monoclinic ordered MgHf0.5Zr0.5N2 (#10), conduction-band electrons by r2SCAN+SOC -> S at carrier concentration 1e+18 cm⁻³ and T = 600 K -583 μV/K, S at carrier concentration 1e+19 cm⁻³ and T = 600 K -386 μV/K, S at carrier concentration 1e+20 cm⁻³ and T = 600 K -199 μV/K, S at carrier concentration 1e+21 cm⁻³ and T = 600 K -63 μV/K
triclinic VZnO3 (#2) by r2SCAN+U -> ω_max 808 cm⁻¹, maximum ωLO(Γ) 808 cm⁻¹, first moment of the normalized phonon density of states 371 cm⁻¹, Debye temperature from the mean lattice vibrational frequency 712 K, maximum phonon gap width Δω_max 0 cm⁻¹, vibrational energy at 0 K 69.0 meV atom⁻¹